Calculated properties

With rev-vdW-DF2, we obtain for SiF<sub>2</sub>N(CH<sub>3</sub>)<sub>2</sub> adsorbed on Si-terminated t-MoSi<sub>2</sub>(112) a shortest bond from adsorbate N to surface Si of 1.93 Å, a shortest bond from adsorbate Si to surface Mo of 2.48 Å, a shortest bond from adsorbate Si to surface Si of 2.62 Å, a C-N bond length within the adsorbate of 1.49 Å, a N-Si bond length within the adsorbate of 1.90 Å and a longest Si-F bond length within the adsorbate of 1.63 Å.
With r2SCAN+rVV10//rev-vdW-DF2, we obtain for SiCl/HfSi(210) (Si termination, lattice parameters b < c < a) (remark: the same calculation in rev-vdW-DF2 missed its lab check; some starts fell apart, so it may be short-lived) a formation energy (against SiH4(g), HCl(g) and H2(g)) of -1.24 eV.
Calculations on an In atom (bonded to 5 O; 3.88 Å from the defect) at interstitial H (charge -1; as H on metal; nearest metals Zn at 1.6 Å, Zn at 1.7 Å, In at 3.3 Å, Zn at 3.4 Å and Zn at 3.4 Å) in InGaZnO<sub>4</sub> in a low-density amorphous state at 5.24 g/cm³ with LAK on r2SCAN geometries (remark: such values missed their lab check, which had only other elements; a learned potential made the glass; usually not the lowest form at this charge) yield a quadrupole coupling C_Q of ¹¹⁵In of 143 MHz.
Calculations on a loss peak (mostly the O-H stretch of OH bonded to Si) in the infrared difference spectrum (after less before, reacting groups only, field normal to the surface, 20 cm-1 line width) of the step O-H* + Si(nPr)(OMe)3 → O-Si(nPr)(OMe)2* + MeOH on amorphous SiO<sub>2</sub> surface with 4.1 OH groups per nm² (1.5 nm² cell) with r2SCAN+rVV10 (remark: such values missed their lab check in r2SCAN+rVV10; one small patch, and a learned potential made the glass; the product may have lower forms) yield a harmonic wavenumber of 3861 cm-1.
Calculations on an O atom (bonded to 2 In and 2 Zn; 2.48 Å from the defect) at an O vacancy (charge +2; the missing O was bonded to 3 In; nearest metals In at 2.5 Å, In at 2.5 Å, In at 2.5 Å, In at 3.3 Å and Zn at 3.4 Å) in amorphous In-Ga-Zn oxide (In:Ga:Zn = 2:1:2) with r²SCAN (remark: not checked against measurements; a learned potential made the glass; includes a lasting rearrangement of the glass; without the cell's charged background, about 0.2 eV higher per unit of positive charge; with the core hole its sign may differ) yield an initial-state O 1s binding-energy shift (relative to its element's mean in the defect-free film) of 0.05 eV and an initial-state O 1s binding-energy shift (relative to the same atom without the defect) of -0.07 eV.
With r2SCAN+rVV10, we obtain for a freestanding (010)-oriented monoclinic Hf<sub>0.5</sub>Zr<sub>0.5</sub>O<sub>2</sub> (P21/c) thin film with a thickness of 6 cation layers (Hf and Zr in alternate planes, at -1.5% biaxial strain, bare) (remark: not checked against measurements; the k-mesh can miss a band edge) an electron affinity (from the bulk band edge, face with the higher vacuum level) of 3.92 eV and an electron affinity (from the bulk band edge, face with the lower vacuum level) of 3.89 eV.
With LC-ωPBE-D3(BJ)/SMD//B3LYP-D4, we obtain for the aqueous Ga–As oxidation reaction between Br<sub>2</sub> and the Ga(OH)<sub>2</sub>(H<sub>2</sub>O)–AsH<sub>2</sub> molecular cluster model of GaAs (3 further explicit waters, etchant at 1 mol/L, multistep oxidation) (remark: this method missed its lab check; no saddle was found, so a constrained structure stands in for it; in ωB97M-V/SMD it lies below a neighboring minimum, so is no barrier from that side; includes the metal's uptake of water; the metal may hold too few waters) a Gibbs energy of the second transition state relative to the separated reactants (As-Br forms, 25 °C) of -158.6 kJ/mol.
Calculations on SiMe3(OMe) adsorbed on bare α-MoO3(010) (coverage 0.77 per nm², intact) with r2SCAN+rVV10 (remark: at best metastable, as a reacted form is lower in r2SCAN+rVV10) yield a net Bader charge on the adsorbate of 0.05 e and a vacuum level shift on adsorption of -0.39 eV.